First-principles data

Ba1 Cu3 O4 (Cmmm, No. 65), +0.75% strain applied along the [001] axis
functional: PBEsol
remark: doubtful
calculated energy band gap: 0.0 eV

Cs2 F4 Mn1 (Fmmm, No. 69)
functional: HSE06
maximum spin magnetic moment on a single atom: 4.626 μB